[r2SCAN] La2Pt4AuSn3 [P-4m2]: intraband plasma frequency = 4.11 eV, root-mean-square Fermi velocity = 5.44 ×10⁵ m/s, bulk resistivity × electron mean free path = 16.8 ×10⁻¹⁶ Ω m², ωp,min = 2.40 eV, maximum plasma energy ħω_p = 4.74 eV, resistivity scaling figure of merit ρλ for the best axis = 12.8 ×10⁻¹⁶ Ω m²
[r2SCAN] Bi2MgIrO6 [P21/c]: density of states at the Fermi energy = 0.10 per eV per atom
[r2SCAN shifted to the HSE06 gap] RbKIn2O2 [Cm]: n (λ = 589 nm, E at 33° to a) = 2.59, RI at 589 nm (17° from the c axis) = 2.79, RI at 589 nm (along b) = 3.08
[r2SCAN+rVV10] CsTl2F3 [Pmc21]: calculated lowest direct bandgap = 2.80 eV, calculated band gap in the presence of spin-orbit coupling = 2.62 eV